Simulation summary

Within N12, a slab cut parallel to the (110) plane of ScZrPtPd (thickness ≈ 9 Å, Ni substituted for the outermost Pd) is found to have a WF of 3.2 eV.